Computed values

- amorphous indium gallium zinc oxide with an atomic ratio of In:Ga:Zn = 2:3:1, Zn atom (bonded to 5 O at 1.97 to 2.31 Å), pristine structure from quench run 1: r2SCAN (remark: such values missed their lab check; a learned potential made the glass) quadrupole coupling C_Q of ⁶⁷Zn -17.5 MHz, field-gradient asymmetry η 0.15
- the gas-phase dissociation SnCl(NH2)3 → Sn(NH2)3 + Cl: PBE0-D3(BJ)//ωB97X-D3(BJ) (remark: not checked against measurements) bond dissociation energy at 0 K 3.85 eV
- 4H-SiC (P63mc), Mg on Si's site, 4H polytype, charge 0, spin 1, on the quasi-cubic site of Si, about Cs symmetry, nucleus: C with 4 Si at 1.88 to 1.90 Å, 2.89 Å from the atom with the most spin, mean of 2 alike: r2SCAN on HSE06 geometries (remark: in a test radical the isotropic part was over 25% off the all-electron value) isotropic ¹³C hyperfine coupling a 8.44 MHz, axial ¹³C hyperfine coupling b (A∥ = a + 2b) 3.38 MHz
- non-crystalline InGaZnO4, H atom (neighbours Ga at 1.55 Å (which has 2 O); nearest O at 1.77 and 2.83 Å) at an O vacancy holding one H (charge 0; as H on metal; the missing O was bonded to 1 In, 1 Ga and 1 Zn; nearest metals Ga at 1.6 Å, In at 1.8 Å, Ga at 2.6 Å, Ga at 3.5 Å and Ga at 3.6 Å): LAK on r2SCAN geometries (remark: a learned potential made the glass; the structure isn't a minimum in HSE06; this form is never the stable one in HSE06) net s spin on the atom (in its PAW sphere) 0.069 electrons
- pristine Mo(110), ordered monolayer of the thiol C6H6S (R-SH → RS* + ½ H2, R = phenyl), packing density 4.09 molecules/nm², 2 per supercell: rev-vdW-DF2 (remark: this kind of calculation missed its lab check; such tilts were far too large) mean tilt of the tails from the surface normal 9 degrees
- amorphous indium gallium zinc oxide with an atomic ratio of In:Ga:Zn = 1:3:6, Zn atom (neighbours O at 1.90, 1.92, 1.94 and 2.02 Å; nearest metal Zn at 3.04 Å; 2.38 Å from the defect) at an O vacancy (charge +1; the missing O was bonded to 1 Ga and 3 Zn; nearest metals Zn at 1.8 Å, Ga at 1.8 Å, Zn at 2.4 Å, Zn at 2.7 Å and Zn at 3.3 Å): LAK on r2SCAN geometries (remark: a learned potential made the glass; this form is never the stable one in HSE06) net s spin on the atom (in its PAW sphere) -0.002 electrons, net p spin on the atom (in its PAW sphere) -0.002 electrons, net d spin on the atom (in its PAW sphere) 0.008 electrons
- C (Fd-3m, #227), substitutional Cl atom, charge 0, spin 3/2, about C2v symmetry, nucleus: C with 3 C at 1.47 to 1.51 Å and 1 Cl at 1.73 Å, 3.03 Å from the atom with the most spin, mean of 2 alike: r2SCAN on HSE06 geometries (remark: the ground state is unsure; in a test radical the isotropic part was over 25% off the all-electron value) isotropic ¹³C hyperfine coupling a 53.7 MHz, axial ¹³C hyperfine coupling b (A∥ = a + 2b) 12.0 MHz
- pristine RuAl(110), surface Ru atom (bonded to H, 6 Al and 4 Ru, and to C of the adsorbate; 0.2 Å above the adsorbate-free surface's top heavy atom; one of 2 alike) beside reacted CoCp2 (split into C10H8Co (on Ru) and 2 × H (on Ru)), coverage 1.00 × 10¹⁴ cm⁻²: RPBE ΔSCF on r2SCAN+rVV10 geometries (remark: its lab check passed, but had no case like this; other products may be lower) core-level Ru 3d5/2 binding-energy shift (relative to the substrate's own line) 0.42 eV
- amorphous SiO2 with 4.1 OH per nm², reaction O-H* + TiCl4 → O-TiCl3* + HCl at a full inhibitor layer of acetic acid (bound by AcOH + OH* → C2H3O2* + H2O; 3.4 per nm²), less one molecule per cell,, 1.45 nm² cell: optB88-vdW//r2SCAN+rVV10 (remark: not checked against measurements; one patch of a glass that a learned potential made; the slab has a lower form) transition-state energy (relative to the separated reactants) 0.01 eV, activation barrier (from the adsorbed state) 0.85 eV, reaction energy (from the separated reactants to the adsorbed products) -0.65 eV, reaction energy (from the separated reactants to the separated products) -0.22 eV
- Si(001)/SiO2/HfO2 stack, O vacancy (charge 0; 2.2 Å into the amorphous SiO2 from the Si/SiO2 interface at the channel's lower face; nearest its centre are Si at 1.3 Å, Si at 1.3 Å and O at 2.1 Å) in a stack: PBEsol on HSE06 geometries (remark: atoms' shifts narrowly missed their lab check; one small model of the interface) initial-state Si 2p binding-energy shift caused by the defect (mean over 2 atoms 1.3 Å from the defect's centre) -0.22 eV, initial-state O 1s binding-energy shift caused by the defect (one atom 2.1 Å from the defect's centre) 0.09 eV, initial-state O 1s binding-energy shift caused by the defect (one atom 2.4 Å from the defect's centre, the lower in value of 2 sorts there) -0.04 eV, initial-state O 1s binding-energy shift caused by the defect (one atom 2.4 Å from the defect's centre, the higher in value of 2 sorts there) 0.05 eV, initial-state O 1s binding-energy shift caused by the defect (mean over 2 atoms 2.5 Å from the defect's centre) 0.00 eV, initial-state O 1s binding-energy shift caused by the defect (one atom 2.7 Å from the defect's centre) -0.05 eV
- H/Si(001)-(2×1) with one Sb atom at the nearest like surface site not directly bonded to the active site, reaction H* + H* → H2(g) (recombinative desorption) at the two atoms of one dimer (Si-H and Si-H), no H on Sb, 2.36 nm² surface cell: r2SCAN+rVV10 H-H distance at the transition state (a bond that the reaction forms) 0.97 Å, Si-H distance at the transition state (a bond that the reaction breaks, shorter of two) 1.68 Å, Si-H distance at the transition state (a bond that the reaction breaks, longer of two) 2.11 Å, lower bound on the transition state's imaginary frequency 858 cm-1
- 3-hexyne adsorbed on bare monoclinic WO3(001), adsorbed as the whole molecule, 0.92 per square nanometre: RPBE-D3//r2SCAN+rVV10 (remark: the gap nearly closes, so it's sensitive to the cell and method) adsorption energy (negative if bound) -1.02 eV